* HfSi₂ (hafnium disilicide) (#63), unsupported 0.97-nm-thick nanosheet with (010) faces, made, 6 atomic layers, both faces Si-terminated and cut 2.10 Å above the next Hf layer, 300 K, current along [100]: r2SCAN (remark: not checked against measurements) conductance per unit width in the ballistic limit (Fermi energy shifted by -0.2 eV) 11.2 G₀/nm, conductance per unit width in the ballistic limit (Fermi energy shifted by -0.1 eV) 11.5 G₀/nm, conductance per unit width in the ballistic limit (Fermi energy shifted by +0.1 eV) 10.4 G₀/nm, conductance per unit width in the ballistic limit (Fermi energy shifted by +0.2 eV) 9.28 G₀/nm
* PtAl₂ (platinum dialuminide) (#225), unsupported 1.88-nm-thick nanosheet with (110) faces, made, 9 atomic layers, 300 K, current along [1-10]: PBEsol on rescaled r2SCAN geometries (remark: not checked against measurements) ballistic conductance per unit width 16.0 G₀/nm, ballistic conductance normalised to cross-sectional area 0.660 ×10¹⁵ S/m², Sharvin conductance per unit area relative to the bulk value 0.742, relative conductivity σ/σ_bulk (constant-τ approximation, same τ for both) 0.569
* NbSi₂ (niobium disilicide) (#180), unsupported 1.32-nm-thick nanosheet with (0001) faces, made, 6 atomic layers, 300 K, current along [11-20]: PBEsol + non-self-consistent spin-orbit coupling on rescaled r2SCAN geometries (remark: not checked against measurements) ballistic conductance per unit width 7.57 G₀/nm, ballistic conductance normalised to cross-sectional area 0.447 ×10¹⁵ S/m², Sharvin conductance per unit area relative to the bulk value 1.24, relative conductivity σ/σ_bulk (constant-τ approximation, same τ for both) 0.884
* TaSi2 (P6222), free-standing 2.4 nm thick (0001) film, 11 atomic layers, 300 K, current along [10-10]: r2SCAN (remark: not checked against measurements) ballistic conductance per unit width 11.8 G₀/nm, ballistic conductance normalised to cross-sectional area 0.381 ×10¹⁵ S/m², Sharvin conductance per unit area relative to the bulk value 1.07, relative conductivity σ/σ_bulk (constant-τ approximation, same τ for both) 0.736
* Ta₂N (tantalum heminitride) (#164), unsupported 1.87-nm-thick nanosheet with (01-11) faces, made, 24 atomic layers, both faces Ta-terminated and cut 0.18 Å above the next N layer, 300 K, current along [11-2-3]: RPBE on rescaled r2SCAN geometries (remark: not checked against measurements) conductance per unit width in the ballistic limit (Fermi energy shifted by -0.2 eV) 10.5 G₀/nm, conductance per unit width in the ballistic limit (Fermi energy shifted by -0.1 eV) 12.0 G₀/nm, conductance per unit width in the ballistic limit (Fermi energy shifted by +0.1 eV) 15.3 G₀/nm, conductance per unit width in the ballistic limit (Fermi energy shifted by +0.2 eV) 16.0 G₀/nm
* Al3Hf (I4/mmm), free-standing 0.47 nm thick (112) film, D022 structure, 2 atomic layers, 300 K, current along [11-1]: PBEsol + non-self-consistent spin-orbit coupling on rescaled r2SCAN geometries (remark: not checked against measurements) ballistic conductance per unit width 2.12 G₀/nm, ballistic conductance normalised to cross-sectional area 0.351 ×10¹⁵ S/m², Sharvin conductance per unit area relative to the bulk value 0.732, relative conductivity σ/σ_bulk (constant-τ approximation, same τ for both) 0.643
* Cu₂Al₃ (#164), unsupported 1.43-nm-thick nanosheet with (11-20) faces, made, 7 atomic layers, 300 K, current along [0001]: r2SCAN (remark: not checked against measurements) conductance per unit width in the ballistic limit (Fermi energy shifted by -0.2 eV) 9.70 G₀/nm, conductance per unit width in the ballistic limit (Fermi energy shifted by -0.1 eV) 9.55 G₀/nm, conductance per unit width in the ballistic limit (Fermi energy shifted by +0.1 eV) 8.04 G₀/nm, conductance per unit width in the ballistic limit (Fermi energy shifted by +0.2 eV) 7.62 G₀/nm
* OsSi (osmium monosilicide) (#221), unsupported 3.95-nm-thick nanosheet with (110) faces, made, 19 atomic layers, 300 K, current along [001]: r2SCAN (remark: not checked against measurements) ballistic conductance per unit width 23.0 G₀/nm, ballistic conductance normalised to cross-sectional area 0.452 ×10¹⁵ S/m², Sharvin conductance per unit area relative to the bulk value 1.04, relative conductivity σ/σ_bulk (constant-τ approximation, same τ for both) 0.786
* Pd₂Al₃ (#164), unsupported 3.1-nm-thick nanosheet with (0001) faces, made, 30 atomic layers, both faces Al-terminated and cut 1.02 Å above the next Pd layer, 300 K, current along [1-100]: PBEsol on rescaled r2SCAN geometries (remark: not checked against measurements) ballistic conductance per unit width 21.7 G₀/nm, ballistic conductance normalised to cross-sectional area 0.545 ×10¹⁵ S/m², Sharvin conductance per unit area relative to the bulk value 0.957, relative conductivity σ/σ_bulk (constant-τ approximation, same τ for both) 0.901
* Ti (titanium) (#194), unsupported 0.7-nm-thick nanosheet with (0001) faces, made, 3 atomic layers, 300 K, current along [11-20]: PBEsol on rescaled r2SCAN geometries (remark: not checked against measurements; functionals differ widely on its moments) ballistic conductance per unit width 10.4 G₀/nm, ballistic conductance normalised to cross-sectional area 1.17 ×10¹⁵ S/m², Sharvin conductance per unit area relative to the bulk value 1.79, relative conductivity σ/σ_bulk (constant-τ approximation, same τ for both) 1.61, relative contribution of the majority spin channel to the total ballistic conductance 44 %
* Re (rhenium) (#194), unsupported 3.11-nm-thick nanosheet with (10-10) faces, made, 26 atomic layers, both faces Re-terminated and cut 0.80 Å above the next layer, 300 K, current along [0001]: PBEsol on rescaled r2SCAN geometries (remark: not checked against measurements) conductance per unit width in the ballistic limit (Fermi energy shifted by -0.2 eV) 47.5 G₀/nm, conductance per unit width in the ballistic limit (Fermi energy shifted by -0.1 eV) 44.8 G₀/nm, conductance per unit width in the ballistic limit (Fermi energy shifted by +0.1 eV) 45.0 G₀/nm, conductance per unit width in the ballistic limit (Fermi energy shifted by +0.2 eV) 44.9 G₀/nm
* MoP (molybdenum monophosphide) (#187), unsupported 3.02-nm-thick nanosheet with (0001) faces, made, 19 atomic layers, both faces Mo-terminated, with 5.5 N atoms/nm² adsorbed in an ordered layer on the top face, 300 K, current along [11-20]: RPBE on rescaled r2SCAN geometries (remark: not checked against measurements) ballistic conductance per unit width 20.3 G₀/nm, ballistic conductance normalised to cross-sectional area 0.518 ×10¹⁵ S/m², Sharvin conductance per unit area relative to the bulk value 0.857, relative conductivity σ/σ_bulk (constant-τ approximation, same τ for both) 0.570, ballistic conductance normalized to the clean-film value in the same crystallographic direction 0.871
* HfN (hafnium(III) nitride) (#225), unsupported 1.69-nm-thick nanosheet with (111) faces, made, 13 atomic layers, both faces Hf-terminated, 300 K, current along [1-21]: r2SCAN (remark: not checked against measurements; magnetic here, unlike the bulk, perhaps spuriously; functionals differ widely on its moments) ballistic conductance per unit width 13.5 G₀/nm, ballistic conductance normalised to cross-sectional area 0.617 ×10¹⁵ S/m², Sharvin conductance per unit area relative to the bulk value 0.533, relative conductivity σ/σ_bulk (constant-τ approximation, same τ for both) 0.286, relative contribution of the majority spin channel to the total ballistic conductance 45 %
* TiSi₂ (titanium disilicide) (#63), unsupported 1.82-nm-thick nanosheet with (110) faces, made, 32 atomic layers, both faces Si-terminated and cut 0.40 Å above the next Si layer, 300 K, current along [1-10]: RPBE on rescaled r2SCAN geometries (remark: not checked against measurements) ballistic conductance per unit width 4.66 G₀/nm, ballistic conductance normalised to cross-sectional area 0.197 ×10¹⁵ S/m², Sharvin conductance per unit area relative to the bulk value 0.826, relative conductivity σ/σ_bulk (constant-τ approximation, same τ for both) 0.564
* OsAl (#221), unsupported 0.42-nm-thick nanosheet with (110) faces, made, 2 atomic layers, 300 K, current along [1-10]: r2SCAN (remark: not checked against measurements) ballistic conductance per unit width 7.13 G₀/nm, ballistic conductance normalised to cross-sectional area 1.30 ×10¹⁵ S/m², Sharvin conductance per unit area relative to the bulk value 0.960, relative conductivity σ/σ_bulk (constant-τ approximation, same τ for both) 0.553
* Rh (Fm-3m), free-standing 1.21 nm thick (110) film, 9 atomic layers, with 9.8 N atoms/nm² adsorbed in an ordered layer on the top face, 300 K, current along [1-10]: RPBE on rescaled r2SCAN geometries (remark: not checked against measurements; functionals differ widely on its moments) conductance per unit width in the ballistic limit (Fermi energy shifted by -0.2 eV) 24.5 G₀/nm, conductance per unit width in the ballistic limit (Fermi energy shifted by -0.1 eV) 24.5 G₀/nm, conductance per unit width in the ballistic limit (Fermi energy shifted by +0.1 eV) 21.9 G₀/nm, conductance per unit width in the ballistic limit (Fermi energy shifted by +0.2 eV) 22.5 G₀/nm
* PdSi (palladium monosilicide) (#62), unsupported 0.61-nm-thick nanosheet with (001) faces, made, 8 atomic layers, both faces Si-terminated and cut 0.73 Å above the next Pd layer, 300 K, current along [100]: PBEsol + non-self-consistent spin-orbit coupling on rescaled r2SCAN geometries (remark: not checked against measurements) ballistic conductance per unit width 2.76 G₀/nm, ballistic conductance normalised to cross-sectional area 0.351 ×10¹⁵ S/m², Sharvin conductance per unit area relative to the bulk value 0.584, relative conductivity σ/σ_bulk (constant-τ approximation, same τ for both) 0.236
* Pt₂Al₃ (#164), unsupported 2.99-nm-thick nanosheet with (10-10) faces, made, 25 atomic layers, both faces Al-terminated, 300 K, current along [0001]: PBEsol on rescaled r2SCAN geometries (remark: not checked against measurements) ballistic conductance per unit width 10.3 G₀/nm, ballistic conductance normalised to cross-sectional area 0.266 ×10¹⁵ S/m², Sharvin conductance per unit area relative to the bulk value 0.807, relative conductivity σ/σ_bulk (constant-τ approximation, same τ for both) 0.728
* TaC (Fm-3m), free-standing 0.39 nm thick (111) film, 3 atomic layers, both faces Ta-terminated, 300 K, current along [1-21]: RPBE on rescaled r2SCAN geometries (remark: not checked against measurements) ballistic conductance per unit width 4.82 G₀/nm, ballistic conductance normalised to cross-sectional area 0.959 ×10¹⁵ S/m², Sharvin conductance per unit area relative to the bulk value 0.879, relative conductivity σ/σ_bulk (constant-τ approximation, same τ for both) 0.322
* TaN (tantalum(III) nitride) (#225), unsupported 1.87-nm-thick nanosheet with (110) faces, made, 12 atomic layers, 300 K, current along [1-10]: PBEsol on rescaled r2SCAN geometries (remark: not checked against measurements) ballistic conductance per unit width 13.8 G₀/nm, ballistic conductance normalised to cross-sectional area 0.577 ×10¹⁵ S/m², Sharvin conductance per unit area relative to the bulk value 0.346, relative conductivity σ/σ_bulk (constant-τ approximation, same τ for both) 0.162, relative contribution of the majority spin channel to the total ballistic conductance 55 %
* NbAs (niobium monoarsenide) (#109), unsupported 2.95-nm-thick nanosheet with (001) faces, made, 20 atomic layers, unlike faces with the top one Nb-terminated, with 8.3 O atoms/nm² adsorbed in an ordered layer on the top face, 300 K, current along the less conductive in-plane <100> axis: PBEsol + non-self-consistent spin-orbit coupling on rescaled r2SCAN geometries (remark: not checked against measurements) conductance per unit width in the ballistic limit (Fermi energy shifted by -0.2 eV) 10.3 G₀/nm, conductance per unit width in the ballistic limit (Fermi energy shifted by -0.1 eV) 8.03 G₀/nm, conductance per unit width in the ballistic limit (Fermi energy shifted by +0.1 eV) 6.55 G₀/nm, conductance per unit width in the ballistic limit (Fermi energy shifted by +0.2 eV) 9.25 G₀/nm
* Al₃Sc (scandium trialuminide) (#221), unsupported 1.3-nm-thick nanosheet with (110) faces, made, 9 atomic layers, both faces Al-terminated, with 4.2 Cl atoms/nm² adsorbed in an ordered layer on the top face, 300 K, current along [1-10]: PBEsol on rescaled r2SCAN geometries (remark: not checked against measurements) ballistic conductance per unit width 8.14 G₀/nm, ballistic conductance normalised to cross-sectional area 0.486 ×10¹⁵ S/m², Sharvin conductance per unit area relative to the bulk value 0.844, relative conductivity σ/σ_bulk (constant-τ approximation, same τ for both) 0.500, ballistic conductance normalized to the clean-film value in the same crystallographic direction 1.12
* Al3Ir (P63/mmc), free-standing 1.07 nm thick (11-20) film, 5 atomic layers, 300 K, current along [0001]: PBEsol + non-self-consistent spin-orbit coupling on rescaled r2SCAN geometries (remark: not checked against measurements) conductance per unit width in the ballistic limit (Fermi energy shifted by -0.2 eV) 3.47 G₀/nm, conductance per unit width in the ballistic limit (Fermi energy shifted by -0.1 eV) 3.19 G₀/nm, conductance per unit width in the ballistic limit (Fermi energy shifted by +0.1 eV) 3.15 G₀/nm, conductance per unit width in the ballistic limit (Fermi energy shifted by +0.2 eV) 3.47 G₀/nm
* AuAl₂ (gold dialuminide) (#225), unsupported 0.64-nm-thick nanosheet with (110) faces, made, 3 atomic layers, 300 K, current along [001]: PBEsol + non-self-consistent spin-orbit coupling on rescaled r2SCAN geometries (remark: not checked against measurements) ballistic conductance per unit width 6.10 G₀/nm, ballistic conductance normalised to cross-sectional area 0.743 ×10¹⁵ S/m², Sharvin conductance per unit area relative to the bulk value 1.12, relative conductivity σ/σ_bulk (constant-τ approximation, same τ for both) 0.815
* Nb₃Al (triniobium aluminide) (#223), unsupported 0.98-nm-thick nanosheet with (100) faces, made, 7 atomic layers, both faces Al/Nb-terminated, 300 K, current along the less conductive in-plane <100> axis: PBEsol + non-self-consistent spin-orbit coupling on rescaled r2SCAN geometries (remark: not checked against measurements; functionals differ widely on its moments) conductance per unit width in the ballistic limit (Fermi energy shifted by -0.2 eV) 5.41 G₀/nm, conductance per unit width in the ballistic limit (Fermi energy shifted by -0.1 eV) 5.94 G₀/nm, conductance per unit width in the ballistic limit (Fermi energy shifted by +0.1 eV) 4.79 G₀/nm, conductance per unit width in the ballistic limit (Fermi energy shifted by +0.2 eV) 4.85 G₀/nm
* Al₃Ti (titanium trialuminide) (#139), unsupported 1.83-nm-thick nanosheet with (101) faces, made, D022 structure, 21 atomic layers, both faces Al-terminated and cut 0.87 Å above the next Al layer, 300 K, current along [010]: RPBE on rescaled r2SCAN geometries (remark: not checked against measurements) ballistic conductance per unit width 9.97 G₀/nm, ballistic conductance normalised to cross-sectional area 0.416 ×10¹⁵ S/m², Sharvin conductance per unit area relative to the bulk value 0.775, relative conductivity σ/σ_bulk (constant-τ approximation, same τ for both) 0.628
* Ru₂Al₃ (#139), unsupported 0.66-nm-thick nanosheet with (101) faces, made, 11 atomic layers, both faces Al-terminated and cut 0.58 Å above the next Al layer, 300 K, current along [010]: r2SCAN (remark: not checked against measurements) ballistic conductance per unit width 4.62 G₀/nm, ballistic conductance normalised to cross-sectional area 0.541 ×10¹⁵ S/m², Sharvin conductance per unit area relative to the bulk value 1.11, relative conductivity σ/σ_bulk (constant-τ approximation, same τ for both) 0.756
* Co (cobalt metal) (#194), unsupported 1.19-nm-thick nanosheet with (0001) faces, made, 6 atomic layers, with 9.6 O atoms/nm² adsorbed in an ordered layer on the top face, 300 K, current along [11-20]: PBEsol (remark: not checked against measurements) conductance per unit width in the ballistic limit (Fermi energy shifted by -0.2 eV) 12.9 G₀/nm, conductance per unit width in the ballistic limit (Fermi energy shifted by -0.1 eV) 13.5 G₀/nm, conductance per unit width in the ballistic limit (Fermi energy shifted by +0.1 eV) 14.0 G₀/nm, conductance per unit width in the ballistic limit (Fermi energy shifted by +0.2 eV) 14.1 G₀/nm
* ZrSi₂ (zirconium disilicide) (#63), unsupported 1.1-nm-thick nanosheet with (001) faces, made, 6 atomic layers, 300 K, current along [1-10]: PBEsol on rescaled r2SCAN geometries (remark: not checked against measurements) conductance per unit width in the ballistic limit (Fermi energy shifted by -0.2 eV) 5.24 G₀/nm, conductance per unit width in the ballistic limit (Fermi energy shifted by -0.1 eV) 4.50 G₀/nm, conductance per unit width in the ballistic limit (Fermi energy shifted by +0.1 eV) 3.94 G₀/nm, conductance per unit width in the ballistic limit (Fermi energy shifted by +0.2 eV) 3.43 G₀/nm
* ZrN (zirconium(III) nitride) (#225), unsupported 2.29-nm-thick nanosheet with (100) faces, made, 10 atomic layers, 300 K, current along [001]: RPBE on rescaled r2SCAN geometries (remark: not checked against measurements) conductance per unit width in the ballistic limit (Fermi energy shifted by -0.2 eV) 26.7 G₀/nm, conductance per unit width in the ballistic limit (Fermi energy shifted by -0.1 eV) 27.2 G₀/nm, conductance per unit width in the ballistic limit (Fermi energy shifted by +0.1 eV) 29.0 G₀/nm, conductance per unit width in the ballistic limit (Fermi energy shifted by +0.2 eV) 29.1 G₀/nm
* Ta₂Si (ditantalum silicide) (#140), unsupported 1.17-nm-thick nanosheet with (101) faces, made, 18 atomic layers, both faces Ta-terminated and cut 0.34 Å above the next Si layer, 300 K, current along [1-1-1]: PBEsol + non-self-consistent spin-orbit coupling on rescaled r2SCAN geometries (remark: not checked against measurements) conductance per unit width in the ballistic limit (Fermi energy shifted by -0.2 eV) 3.85 G₀/nm, conductance per unit width in the ballistic limit (Fermi energy shifted by -0.1 eV) 3.29 G₀/nm, conductance per unit width in the ballistic limit (Fermi energy shifted by +0.1 eV) 3.81 G₀/nm, conductance per unit width in the ballistic limit (Fermi energy shifted by +0.2 eV) 3.88 G₀/nm
* Ag (metallic silver) (#225), unsupported 0.71-nm-thick nanosheet with (111) faces, made, 3 atomic layers, with 6.9 H atoms/nm² adsorbed in an ordered layer on the top face, 300 K, current along [10-1]: RPBE on rescaled r2SCAN geometries (remark: not checked against measurements) conductance per unit width in the ballistic limit (Fermi energy shifted by -0.2 eV) 4.71 G₀/nm, conductance per unit width in the ballistic limit (Fermi energy shifted by -0.1 eV) 4.63 G₀/nm, conductance per unit width in the ballistic limit (Fermi energy shifted by +0.1 eV) 4.80 G₀/nm, conductance per unit width in the ballistic limit (Fermi energy shifted by +0.2 eV) 5.37 G₀/nm